Computed values

Compound, Space group, Functional, Remark, Spin Hall conductivity in r2SCAN with the spin along its own flow [ħ/e S/cm], Spin Hall conductivity in r2SCAN [ħ/e S/cm]
GaBi12O20, "I23, #197", "r²SCAN, intrinsic part, bands filled at 300 K", -, 47, 84
Zr3Te, "I-4, #82", "r²SCAN, intrinsic part, bands filled at 300 K", -, 23, -116
TaScC, "Pmmn, #59", "r²SCAN, intrinsic part, bands filled at 300 K", -, 179, -221
MgBi6O12, "R-3, #148", "r²SCAN, intrinsic part, bands filled at 300 K", without its moments, 117, 91
HgIrLa4, "F-43m, #216", "r²SCAN, intrinsic part, bands filled at 300 K", -, 0, 143
Ag4Pt7, "C2/m, #12", "r²SCAN, intrinsic part, bands filled at 300 K", -, 195, 1412
HfScSi2, "Amm2, #38", "r²SCAN, intrinsic part, bands filled at 300 K", -, 349, -260
MgPb2Bi2, Cmc21, "r²SCAN, intrinsic part, bands filled at 300 K", -, 72, 245
Y2Rh3Al, R-3m, "r²SCAN, intrinsic part, bands filled at 300 K", -, 4, 115
Ni3S2, "R32, #155", "r²SCAN, intrinsic part, bands filled at 300 K", -, 37, 48
Nb2CAs MAX phase, P63/mmc, "r²SCAN, intrinsic part, bands filled at 300 K", -, 5, -52
V2Hf2C3, "C2/m, #12", "r²SCAN, intrinsic part, bands filled at 300 K", -, 200, -317
SnRh2Ba2, "C2/c, #15", "r²SCAN, intrinsic part, bands filled at 300 K", -, 148, 172
Bi3Ba5O11, "Amm2, #38", "r²SCAN, intrinsic part, bands filled at 300 K", without its moments, 70, 54
sillenite AlBi12O20, -, "r²SCAN, intrinsic part, bands filled at 300 K", -, 69, 79
La7Ir5, C2/m, "r²SCAN, intrinsic part, bands filled at 300 K", -, 126, 431
AcPtAl, P213, "r²SCAN, intrinsic part, bands filled at 300 K", -, 92, 337
Bi2MgCa2, "Cmc2_1, #36", "r²SCAN, intrinsic part, bands filled at 300 K", -, 2, 1
In4SbSe3, "I4/mmm, #139", "r²SCAN, intrinsic part, bands filled at 300 K", -, 86, 99
TiTc, Pm-3m, "r²SCAN, intrinsic part, bands filled at 300 K", -, 0, -14
rock-salt LaSb, Fm-3m, "r²SCAN, intrinsic part, bands filled at 300 K", -, 0, -4
hexagonal MoP, -, "r²SCAN, intrinsic part, bands filled at 300 K", -, 88, 264
Pb3CuY5, "P6_3/mcm, #193", "r²SCAN, intrinsic part, bands filled at 300 K", -, 72, -132
TiNi2Si, "P6_3/mmc, #194", "r²SCAN, intrinsic part, bands filled at 300 K", -, 44, 20